Computed values

Within DFT-r2SCAN, V2NiSi2 (001) [C2/m, no. 12] (15.2 Å film) is found to have a mean nearest-neighbour distance of 2.306 Å, an extent of the slab's atomic coordinates along the surface normal of 13.91 Å and a shortest interatomic distance of 2.155 Å. Within DFT-r2SCAN, WSnF5 (100) [C2/c, no. 15] (8.4 Å film) is found to have a mean nearest-neighbour distance of 1.996 Å and an extent of the slab's atomic coordinates along the surface normal of 7.127 Å. RhPt3Pd3 (10-11) [R-3, no. 148] (11.4 Å film) was studied in DFT-r2SCAN, where its mean nearest-neighbour distance equals 2.667 Å, its extent of the slab's atomic coordinates along the surface normal equals 10.62 Å and its shortest interatomic distance equals 2.606 Å. CdS (11-20) [R3m, no. 160] (10.3 Å film) was studied in DFT-HSE06, where its mean nearest-neighbour distance equals 2.496 Å, its extent of the slab's atomic coordinates along the surface normal equals 8.603 Å and its shortest interatomic distance equals 2.445 Å.